DFT results

DFT-PBEsol gives orthorhombic Mn2CoNi (Pmmm, No. 47) (+2.25% biaxial strain in the (100) plane, other dimensions held) a net magnetic moment μ of 0.3 Bohr magnetons per atom.
PBE+U predicts that trigonal CrFe2F9 (P-3m1, No. 164) has a net magnetic moment μ of 0.0 Bohr magnetons per atom.
DFT-PBE gives a two-dimensional structure of WVS2Te2 a net magnetic moment μ of 0.1 Bohr magnetons per atom.
DFT-PBE gives L12 Ni3Fe (-1% biaxial strain in the (001) plane) a net magnetic moment μ of 1.2 Bohr magnetons per atom. As measured, unstrained Ni3Fe (Cu3Au type, Pm-3m) has a saturation moment per atom of 1.2 μB (0 K, ordered state).
DFT-PBEsol gives hexagonal Y3NiAlS7 (P63, No. 173) (spins ferromagnetic) a net magnetic moment μ of 0.2 Bohr magnetons per atom.
DFT-PBE predicts that tetragonal SrFeCO2 (P4/mmm, No. 123) (+1.5% uniaxial strain along [001], other dimensions held) has a net magnetic moment μ of 0.3 Bohr magnetons per atom.
DFT-PBEsol predicts that MnFe3N (Pm-3m) (-3% uniaxial strain along [110], other dimensions held) (remark: doubtful) has a net magnetic moment μ of 0.4 Bohr magnetons per atom.
PBE+U predicts that orthorhombic MgCoVO4 (Pnma, No. 62) has a net magnetic moment μ of 0.0 Bohr magnetons per atom.
DFT (LDA) gives trigonal Fe3Co4Ni2Ga3 (P-3m1, No. 164) a net magnetic moment μ of 1.1 Bohr magnetons per atom.
DFT-r2SCAN predicts that CrNbO4 (Cmmm) (spins alternating (010) planes) has a net magnetic moment μ of 0.0 Bohr magnetons per atom.
DFT-r2SCAN gives hexagonal Na3Li3NiO4 (P63mc, No. 186) a net magnetic moment μ of 0.2 Bohr magnetons per atom.
DFT-r2SCAN predicts that orthorhombic LiFeNb2O6 (Pmm2, No. 25) (at 8 GPa) has a net magnetic moment μ of 0.3 Bohr magnetons per atom.
DFT-PBE predicts that tetragonal BaMnSb2 (I4/mmm, No. 139) (+1% biaxial strain in the (001) plane, other dimensions held) has a net magnetic moment μ of 0.0 Bohr magnetons per atom.
DFT-r2SCAN predicts that orthorhombic Mg2NiV2O8 (Cmce, No. 64) has a net magnetic moment μ of 0.2 Bohr magnetons per atom.
DFT (LDA) gives Ta2CrN3 (P-62m) a net magnetic moment μ of 0.2 Bohr magnetons per atom.
DFT-PBEsol gives hexagonal Co6PtNi (P-6m2, No. 187) (+2% uniaxial strain along [11-20], other dimensions held) a net magnetic moment μ of 1.4 Bohr magnetons per atom.
vdW-DF-cx predicts that monoclinic FeZnSSe (Cm, No. 8) (+2.4% biaxial strain in the (001) plane, other dimensions held) has a net magnetic moment μ of 0.0 Bohr magnetons per atom.
DFT-HSE06 predicts that GeFe2O4 (Fd-3m) (at 6 GPa) has a net magnetic moment μ of 1.1 Bohr magnetons per atom.
DFT-PBE gives cubic Pt2MnGa (Fm-3m, No. 225) a net magnetic moment μ of 1.0 Bohr magnetons per atom.
PBE+U predicts that rhombohedral GdLaNi7 (R-3m, No. 166) has a net magnetic moment μ of 0.7 Bohr magnetons per atom.
DFT-PBE gives RuBi2FeO6 (C2/m) a net magnetic moment μ of 0.5 Bohr magnetons per atom.
DFT-PBEsol gives tetragonal La3FeAl2O9 (P4/mmm, No. 123) (-3% biaxial strain in the (001) plane, other dimensions held) (remark: doubtful) a net magnetic moment μ of 0.1 Bohr magnetons per atom.
r2SCAN+rVV10 gives LaYCr2O6 (R3) (+2% uniaxial strain along [0001]) a net magnetic moment μ of 0.0 Bohr magnetons per atom.
HSE03 gives triclinic NaMnO2 (P-1, No. 2) a net magnetic moment μ of 0.0 Bohr magnetons per atom.